Simulation summary

compound & case & functional & remark & Zn 2p3/2 BE (vs. E$_{vac}$ of the adsorbate-free surface, one-point calibration to experiment) [eV] \\
\hline
pristine wurtzite ZnO(10$\bar{1}$0) & surface Zn atom (bonded to 3 O, and to C of the adsorbate; level with the adsorbate-free surface's top heavy atom) beside the adsorbed product of the step AlMe3 → AlMe2* + Me*, coverage 0.75 per nm² & HSE06 ΔSCF on r²SCAN+rVV10 geometries & its lab check passed, but had no case like this; its calibration, in a metal, may not carry over; the product may have lower forms & 1027.02 \\